O/Cu/Pt/Cu(111) at +6% strain by PET-MAD (a learned potential) => oxygen adsorption energy (θ = 1/4 ML) -3.00 eV, incremental adsorption energy of O from 1/4 to 1/2 ML coverage -1.84 eV, incremental adsorption energy of O from 1/2 to 1 ML coverage -0.237 eV, perpendicular O–substrate stretch at θ = 1/4 ML 427 cm^-1
S substituting for Ge in plane 1 at the interface of amorphous Ti0.50(Si,Ge)0.50 on Si0.5Ge0.5 (site 4, with 1 Ti, 2 Ge and 2 Si neighbors, sample 5) by PET-MAD (a learned potential, unrelaxed) => energy change on segregation from the bulk -0.893 eV
O/W(110) after exposure to 100 L of O2 at 350 K by r2SCAN (VASP) => adsorption energy E_ads of the final O adatoms -3.91 eV, average E_ads of O -4.10 eV
elementary nitrogen jump along O–Si⁴⁺–O in the amorphous SiO2 network (model A, around site 1, intertetrahedral Si–O–Si angles 119° and 138°) by PET-MAD (a learned potential) => defect formation energy E_form, taking the atom in crystalline silicon as the reference 3.52 eV, energy after the jump minus energy before 0.188 eV
σ-bond insertion of AlH into H3Ge–Cl by OrbMol (a learned potential, on PBE0 structures) => complex binding energy 12.24 kJ/mol, ΔE‡ for insertion 30.22 kJ/mol, energy of reaction -216.09 kJ/mol
Sb jump along Si(0)–Si(II)–O in model C of a thick interface between Si(001) and SiO2 (case 30, Si–Si distance 2.33 Å, Si–O–Si angle 141°) by HSE06 (VASP, on a learned potential's structure) => energy after the jump minus energy before -0.514 eV, activation energy for migration 1.65 eV
In for Si in plane 2 (site 1, with 1 Ti and 4 Si as neighbours) at a contact of amorphous Ti0.50Si0.50 on Si, sample 11 by r2SCAN (VASP, relaxed) => energy change on segregation from the bulk -1.38 eV, electron SBH shift 0.0217 eV, dopant-induced volume change ΔV 4.68 Å^3
S hopping along O-Si⁴⁺-O in amorphous SiO2, model C (around 38: Si-O-Si 127° and 138°) by PET-MAD (a learned potential) => defect formation energy E_form, taking the atom in crystalline silicon as the reference 2.06 eV, energy after the jump minus energy before 0.450 eV
O2 on a monolayer of Re on Ru(0001) at -3% strain, with oxygen at 3/4 ML by PET-MAD (a learned potential) => E_act (O2 diss.) 0.00 eV, ΔE for dissociative adsorption of O2 -6.87 eV
a (20-21) grain boundary in Ru with its tight atom taken out by LDA (SIESTA, on a learned potential's structure, single-ζ) => area-specific resistance 0.5513 fΩ m²
phosphorus impurity occupying silicon site 1 in plane 4, surrounded by 4 Si, at an amorphous Co0.50Si0.50 contact on silicon (sample 2) by r2SCAN (VASP, relaxed) => energy change on segregation from the bulk -0.824 eV, electron SBH shift -0.828 eV, dopant-induced volume change ΔV -1.87 Å^3
the insertion of GeHCl into ClH2Si-Cl by OrbMol (a learned potential, on PBE0 structures) => complex binding energy 26.79 kJ/mol, energy of reaction -91.28 kJ/mol
oxygen on Ag(111) at +7.5% strain by r2SCAN (our DFT code, free layers: 2, k points: 12, layers: 4) => oxygen adsorption energy (θ = 1/4 ML) -0.927 eV, work function change at 1/4 ML 0.95 eV
Σ13(510) copper grain boundary by LDA (SIESTA, on a learned potential's structure, single-ζ) => area-specific resistance 0.1062 fΩ m²
substitutional As on Si site 1 (2 Ge and 2 Si neighbors) in layer 1 of the a-Ti0.50(Si,Ge)0.50/Si0.5Ge0.5 interface (sample 12) by r2SCAN (our DFT code, unrelaxed, k points: 4) => energy change on segregation from the bulk -0.995 eV, electron SBH shift -0.441 eV
S substituting for Si in the film (site 8, 5 Ti and 3 Si neighbors) of the amorphous Ti0.50Si0.50/Si contact (wide sample 9) by r2SCAN => dopant-induced volume change ΔV 8.31 Å^3, residual energy E_res after removing the dopant 0.32 eV, absolute residual volume change after dopant removal 4.1 Å^3